Q: What does PBEsol give for the band of the C-H stretch of CH bonded to two C and Hf (5 modes per cell) at the reacting site before the step O-Hf(C5H5)(NMe2)(OH)* + H2O → O-Hf(C5H5)(OH)2* + HNMe2 (earlier: HfCp(NMe2)3 binds at O-H and loses NMe2 as HNMe2, then H2O replaces the grafted group's NMe2 with OH, releasing HNMe2) on OH-terminated α-cristobalite SiO2(101) with 4.9 single Si-OH groups per nm² (computational cell 1.6 nm² in area)?
A: The mean length of the stretching bonds is 1.092 Å.

Task: estimate the rev-vdW-DF2 result for the band of the antisymmetric C-H stretch of CH3 bonded to Si (3 modes per cell) at the reacting site after the step SiMe3* → SiMe2* + Me* (earlier: SiMe3(NMe2) dissociates at its bond to NMe2) on uncovered (0001) face of ruthenium (computational cell 1.0 nm² in area) (remark: the product may have lower forms).
Answer: mean length of the stretching bonds 1.103 Å

Task: estimate the PBEsol result for the band of the O-H stretch of OH bonded to two Hf (one mode per cell) at the reacting site after the step O-H* + O-MoO2Cl* → (O)2MoO2* + HCl (earlier: MoO2Cl2 binds at O-H and loses Cl as HCl) on hydroxylated monoclinic HfO2(-111), with 2.3 terminal OH and 2.3 bridging OH per nm² (1.3 nm² cell) (remark: other bonds also changed, which the equation doesn't show; the product may have lower forms).
Answer: mean length of the stretching bonds 0.970 Å

Q: What does r2SCAN+rVV10 give for the band of the symmetric Ga-Cl stretch of Cl bonded to Ga (mixed with the Si-Ga stretch of Ga bonded to two Cl and Si; motion of the slab's own bonds; one mode per cell) at the reacting site after the step GaCl3(g) → GaCl2* + Cl* (at two bonded surface atoms (bare Si and bare Si)) on H-terminated Si(110) (apart from the reaction site) (computational cell 1.3 nm² in area) (remark: the product may have lower forms)?
A: The mean length of the stretching bonds is 2.142 Å and the Cartesian force constant between the bond's two atoms (along the bond) is 13.1 eV/Å².

Task: estimate the PBEsol result for the band of the N-H stretch of hydrogen-bonded NH2 bonded to Hf and Si (one mode per cell) at the reacting site after the step N-HfCl2(NH2)* + NH3 → N-HfCl(NH2)2* + HCl (earlier: HfCl4 binds at N-H and loses Cl as HCl, then NH3 replaces the grafted group's Cl with NH2, releasing HCl) on β-Si3N4(0001) with 6.0 NH2 and 6.0 NH per nm² (1.5 nm² cell) (remark: the product may have lower forms).
Answer: mean length of the stretching bonds 1.056 Å

Q: What does rev-vdW-DF2 give for the band of the symmetric N-C stretch of CH3 bonded to N (one mode per cell) at the reacting site before the step NMe2* → NMe* + CH3* (earlier: NMe2 is adsorbed alone) on uncovered (110) face of molybdenum (computational cell 1.1 nm² in area)?
A: The mean length of the stretching bonds is 1.474 Å.